Calculated properties

HSE06 on r2SCAN+rVV10 geometries run on free-standing Hf0.5Zr0.5O2 slab (parent phase: polar orthorhombic Pca21, orientation: (011), cation layers: 8), polar c axis, alternating Hf and Zr planes, under -1.5% biaxial strain, clean surfaces (remark: not checked against measurements; includes the effect of the field from its faces' net charge; it may have no barrier to the lower form; only metastable) finished: slab excess energy over the equally strained bulk, divided by the combined area of both faces = 1.694 J m⁻², formation energy from unstrained monoclinic (P21/c) bulk = 564.9 meV per cation
r2SCAN meta-GGA run on non-crystalline In-Ga oxide of metal composition In:Ga = 1:1, Ga atom (bonded to 4 O; 3.88 Å from the defect) at interstitial H (charge -1; as a hydroxyl; nearest metals Ga at 2.3 Å, Ga at 2.5 Å, In at 2.6 Å, Ga at 2.6 Å and In at 2.9 Å) (remark: such values missed their lab check; a learned potential made the glass; metals trap two of the electrons, and in HSE06 such forms are almost never as stable as charge +1; includes a lasting rearrangement of the glass; the sign means little, as η is near 1) finished: ⁷¹Ga QCC (C_Q) = -12.9 MHz, quadrupolar asymmetry = 0.99
r2SCAN on HSE06 geometries run on wurtzite aluminum nitride (P63mc), Ge–Ti complex (Ge_Al–Ti_Al), charge -1, spin 1/2, about Cs symmetry, nucleus: Al with 4 N at 1.80 to 1.91 Å, 3.05 Å from the atom with the most spin, mean of 2 alike finished: quadrupole coupling constant C_Q(²⁷Al) = -6.22 MHz, Voronoi spin population of the atom = 0.002 electrons
ωB97M-V/SMD//B3LYP-D4 run on aqueous oxidation of the Ge-Ge bond of GeH2-Ge on an edge of a ten-atom cage cut from germanium and capped with H, as on a (100) face (a cluster model of germanium) by H2O2, 3 extra explicit waters, c(etchant) = 1 mol/L, oxidation in one step (remark: this method missed its lab check; the change with temperature is unreliable; B3LYP-D4 and ωB97M-V disagree, so the saddle may be misplaced; probably too high, as this functional overestimates saddles with a long O-O bond; ωB97M-V's barriers for Ge and SiGe are far above those from measured etch rates) finished: effective activation Gibbs energy at 80 °C (maximum rise above the lowest preceding minimum, reactants included) = 183.0 kJ mol⁻¹, log10 of the Eyring rate constant per bond (s⁻¹) at 80 °C and 1 M etchant = -14.2